[HSE] CaMg3O2S2 in C2: calculated bandgap energy = 3.69 eV